DFT results

| Formula | Symmetry | Case | lab value | Functional | Remark | CBM effective mass [m₀] |
|---|---|---|---|---|---|---|
| monoclinic BaSb3 | P2_1/c, monoclinic | - | - | DFT-r2SCAN | - | 0.39 |
| hexagonal krypton | P6_3/mmc, hexagonal | at 1.5 GPa | Kr (solid, Fm-3m) at ambient pressure: electron mass = 0.5 m_e (from Wannier series of methyl iodide impurity, impurity absorption spectra) | TASK | - | 0.45 |
| PbCO3 | Pmmn | - | - | DFT-r2SCAN | - | 1.84 |
| trigonal GeSb4S7 | P-3m1, trigonal | +1.5% biaxial strain in the (0001) plane | - | GLLB-SC | - | 0.26 |
| tetragonal Sr2CuGaO3S | P4/nmm, tetragonal | +1.8% shear strain between [001] and [110] | - | DFT-HSE06 | - | 0.30 |
| Ga2Se2Te | I41md | -1.5% biaxial strain in the (001) plane | - | DFT-PBEsol | - | 0.33 |
| orthorhombic CaLaCuS3 | Cmcm, orthorhombic | - | - | DFT-PBEsol | - | 1.08 |
| cadmium tin phosphide chalcopyrite | - | +5.4% shear strain between [110] and [001] | unstrained CdSnP2 (chalcopyrite, I-42d): electron mass = 0.036 m_e (300 K) | DFT-r2SCAN | - | 0.07 |
| orthorhombic C4H10N2O2 | Pnma, orthorhombic | +1.6% biaxial strain in the (100) plane | - | r2SCAN+D4 | - | 2.36 |
| orthorhombic BaGaBO4 | Pnma, orthorhombic | - | - | DFT-PBEsol | - | 0.43 |
| monoclinic sulphur | P2_1/c, monoclinic | at 8 GPa | - | GLLB-SC | doubtful | 0.85 |
| Cs2MnCl4 | I4/mmm | - | - | DFT-HSE06 | not the ground state; doubtful: the result may have an error that comes from the set-up or the analysis | 0.60 |
| monoclinic InGaAl4Se6 | Cm, monoclinic | +1.12% shear strain between [010] and [001] | - | r2SCAN+D3(BJ) | doubtful | 0.33 |
| monoclinic RbNaCdTe2 | Cm, monoclinic | - | - | BLYP | - | 0.18 |
| InAl4PAs4 | R3m | - | - | DFT-r2SCAN | - | 0.34 |
| TlInCl6 | C2 | -3.6% biaxial strain in the (001) plane, other dimensions held | - | r2SCAN+D3(BJ) | - | 0.78 |